Calculated properties

According to HSE06 ΔSCF on r²SCAN+rVV10 geometries, a C atom (in C2H7NSi; bonded to 3 H and N; one of 2 alike) of the adsorbed product of the step O-H* + O-SiH(NMe2)2* → (O)2SiH(NMe2)* + HNMe2 (earlier: SiH(NMe2)3 binds at O-H and loses NMe2 as HNMe2) on amorphous SiO<sub>2</sub> with a surface OH density of 4.1 nm⁻² (adsorbate coverage of 0.69 per nm²) (remark: not checked against measurements; one small patch, and a learned potential made the glass; the surface is metastable, as it has a lower form; the product may have lower forms) has a ΔE<sub>B</sub>(C 1s) relative to gas-phase 3DMAS (C bound to 3 H and N) of 0.34 eV.